a Si dangling bond (backed by two C and one O) near the interface of SiO2 on 3C-SiC(001), 0.8 Å into the 3C-SiC from interface 1 by HSE06 (remark: one site in one model) → net spin moment (charge state -1) 0.00 μB, length of the Si atom's shortest bond, to O (charge state -1) 1.679 Å, intrinsic atomic orbital (IAO) charge of the Si atom (charge state -1) 0.77 e
Nb on N's site in free-standing monolayer h-BN by HSE06 (remark: the same atoms are lower as another defect; the spin is unsure; such sites, shapes and spins missed their lab check) → net spin moment (charge 0) 2 μB
interstitially incorporated H close to where the HfO2/SiO2 stack meets a strained Si0.5Ge0.5(001) layer pseudomorphic to Si, 1.3 Å from the upper (001) face of Si0.5Ge0.5, interface 1, into amorphous SiO2, bonded to 1 Si (charge +1) or 1 Si (charge -1) by HSE06 (remark: one site in one model; its rebonding leaves an atom further out short of a bond) → net spin moment (charge state +1) 0.00 μB, length of the H atom's shortest bond, to Si (charge state +1) 1.472 Å, intrinsic atomic orbital (IAO) charge of the H atom (charge state +1) -0.14 e
N on O's site with added F near the interface of amorphous SiO2 on amorphous InGaZnO4, 1.3 Å into the amorphous InGaZnO4 from interface 1 by HSE06 (remark: one site in one model; its depth differs with its charge) → net spin moment (charge state +6) 0.00 μB
an O vacancy near the interface of HfO2 on GaAs(110), 2.0 Å into the amorphous HfO2 from interface 1, the upper (110) face of GaAs against HfO2, at a site bonded to 3 Hf by HSE06 (remark: one site in one model) → net spin moment (charge state 0) 0.00 μB, shortest distance across the vacancy, Hf-Hf (charge state 0) 3.26 Å
an O vacancy near the interface of Al2O3 on As-terminated GaAs(001), 2.2 Å into the amorphous Al2O3 from interface 1, the upper As-terminated (001) face of GaAs against Al2O3, at a site bonded to 4 Al by HSE06 (remark: one site in one model) → net spin moment (charge state +1) 1 μB, shortest distance across the vacancy, Al-Al (charge state +1) 2.94 Å, largest Hirshfeld spin of one atom, on Al (charge state +1) 0.46 μB
V_O+NH defect near the interface of a-Al2O3 on single-layer MoS2, 1.5 angstroms inside the Al2O3 (amorphous) from interface 1 by HSE06+D3(BJ) (remark: one site in one model) → net spin moment (charge state 0) 0.00 μB
C replacing O, plus added H, near the interface of an amorphous Al2O3 layer on amorphous InGaZn4O7, 1.9 angstroms inside the InGaZn4O7 (amorphous) from interface 1 by HSE06 (remark: one site in one model; the passivant doesn't stay bonded at the defect) → net spin moment (charge state 0) 1 μB, largest Hirshfeld spin of one atom, on C (charge state 0) 0.57 μB
near-interface H_i at the GaN(1-100)/Si3N4 interface, 4.6 Å from interface 2 in a-Si3N4, bonded to 1 N for q = +1 and to 1 Si for q = -1 by HSE06 (remark: one site in one model) → net spin moment (charge state +1) 0.00 μB, length of the H atom's shortest bond, to N (charge state +1) 1.013 Å, intrinsic atomic orbital (IAO) charge of the H atom (charge state +1) 0.31 e
indium interstitial close to the amorphous HfO2/amorphous In3GaZn2O8 interface, 1.0 Å into the amorphous HfO2 from interface 1, bonded to 4 O at charge +3, bonded to 1 In + 3 O at charge +1 by HSE06 (remark: one site in one model) → net spin moment (charge state +3) 0.00 μB, length of the In atom's shortest bond, to O (charge state +3) 2.004 Å, intrinsic atomic orbital (IAO) charge of the In atom (charge state +3) 1.15 e
C on O's site with added H near the interface of amorphous Al2O3 on amorphous InGaZnO4, 0.1 Å into the amorphous InGaZnO4 from interface 2 by HSE06 (remark: one site in one model; the passivant doesn't stay bonded at the defect; its depth differs with its charge) → net spin moment (charge state +1) 0.00 μB
N replacing O near the interface between an Al2O3 overlayer and GaN(0001), depth 0.8 Å in the amorphous Al2O3 from interface 1 (Ga-polar (0001) GaN/a-Al2O3), site with 2 Al and 1 Ga neighbours by HSE06 (remark: one site in one model) → net spin moment (charge state -1) 0.00 μB, length of the N atom's shortest bond, to Ga (charge state -1) 1.870 Å, intrinsic atomic orbital (IAO) charge of the N atom (charge state -1) -1.05 e
interstitial H near the Si(111)/SiO2 interface, 2.0 Å from interface 1 in a-SiO2, bonded to 1 O for q = +1 and to 1 Si for q = -1 by HSE06 (remark: one site in one model; its depth differs with its charge) → net spin moment (charge state -1) 0.00 μB, length of the H atom's shortest bond, to Si (charge state -1) 1.525 Å, intrinsic atomic orbital (IAO) charge of the H atom (charge state -1) -0.18 e
oxygen vacancy with incorporated chlorine near the interface between amorphous HfO2 and the amorphous InGaZnO4 beneath it, 5.7 angstroms inside the HfO2 (amorphous) from interface 1 by HSE06 (remark: one site in one model; the passivant doesn't stay bonded at the defect; its depth differs with its charge) → net spin moment (charge state +3) 0.00 μB, length of the Cl atom's shortest bond, to O (charge state +3) 1.668 Å, intrinsic atomic orbital (IAO) charge of the Cl atom (charge state +3) 0.31 e
vacant O site near the interface of the ZrO2/SiO2 stack on the (001) face of Si, 2.7 Å into amorphous SiO2 from interface 3 (second SiO2/ZrO2 interface), site bonded to 1 Si and 1 Zr by HSE06 (remark: one site in one model) → net spin moment (charge state +1) 1 μB, shortest distance across the vacancy, Si-Zr (charge state +1) 3.89 Å, largest Hirshfeld spin of one atom, on Si (charge state +1) 0.55 μB
interstitial H near the interface of pseudomorphic Si on Si0.75Ge0.25(001), 6.8 Å deep in the Si from interface 1, bonds to 2 Si at charge +1 vs. 1 Si at charge -1 by HSE06 (remark: one site in one model) → net spin moment (charge state -1) 0.00 μB, length of the H atom's shortest bond, to Si (charge state -1) 1.702 Å, intrinsic atomic orbital (IAO) charge of the H atom (charge state -1) -0.24 e
O vacancy near the interface of SiO2 on Si3N4 (model 2), distance to interface 1 = 3.2 Å, in a-SiO2, Si coordination number 2 by HSE06 (remark: one site in one model) → net spin moment (charge state -1) 1 μB, shortest distance across the vacancy, Si-Si (charge state -1) 2.64 Å, largest Hirshfeld spin of one atom, on Si (charge state -1) 0.43 μB
oxygen vacancy with added NH near the interface of GeO2 on germanium(001), 0.4 angstroms inside the GeO2 (amorphous) from interface 1 by HSE06 (remark: one site in one model) → net spin moment (charge state 0) 0.00 μB
hydrogen interstitial (H_i) in the vicinity of the monolayer MoS2/a-SiO2 interface, 7.7 Å from interface 2 in a-SiO2, bonded to 1 O for q = +1 and to 1 Si for q = -1 by HSE06+D3(BJ) (remark: one site in one model) → net spin moment (charge state -1) 0.00 μB, length of the H atom's shortest bond, to Si (charge state -1) 1.477 Å, intrinsic atomic orbital (IAO) charge of the H atom (charge state -1) -0.21 e
Ru on Te's site in free-standing monolayer 2H-MoTe2 by HSE06 (remark: such sites, shapes and spins missed their lab check) → net spin moment (charge -1) 1 μB, distance from the Ru atom to its nearest neighbour, Mo (charge -1) 2.33 Å, Bader charge of the Ru atom (charge -1) -0.33 e
interstitially incorporated O close to where an amorphous Al2O3 film meets bixbyite-phase In2O3(001), 2.7 Å into the amorphous Al2O3 from interface 2, bonded to 1 Al + 1 In + 1 O at charge +2, bonded to 3 Al at charge -2 by HSE06 (remark: one site in one model) → net spin moment (charge state 0) 0.00 μB, length of the O atom's shortest bond, to O (charge state 0) 1.467 Å, intrinsic atomic orbital (IAO) charge of the O atom (charge state 0) -0.44 e
oxygen interstitial close to the amorphous Al2O3/amorphous In3GaZn2O8 interface, in amorphous Al2O3, 5.0 Å away from interface 2, relaxed coordination 2 × Al + 1 × O in charge state 0 and 3 × Al in charge state -2 by HSE06 (remark: one site in one model) → net spin moment (charge state 0) 0.00 μB, length of the O atom's shortest bond, to O (charge state 0) 1.453 Å, intrinsic atomic orbital (IAO) charge of the O atom (charge state 0) -0.46 e
near-interface arsenic vacancy in the HfO2/In-terminated InAs(001) stack, d = 5.0 Å from interface 1 on the InAs side, upper InAs (001) face with cation termination contacting HfO2, 4×In coordination by HSE06 (remark: one site in one model) → net spin moment (charge state -2) 1 μB, shortest distance across the vacancy, In-In (charge state -2) 3.04 Å, largest Hirshfeld spin of one atom, on In (charge state -2) 0.15 μB
interstitial H near the interface of HfO2 on GaN(0001), 2.4 Å into the GaN from interface 2, the N face, (000-1), of GaN against HfO2, bonded to 1 N at charge +1, bonded to 3 Ga at charge -1 by HSE06 (remark: one site in one model) → net spin moment (charge state 0) 1 μB, intrinsic atomic orbital (IAO) charge of the H atom (charge state 0) 0.05 e, largest Hirshfeld spin of one atom, on H (charge state 0) 0.32 μB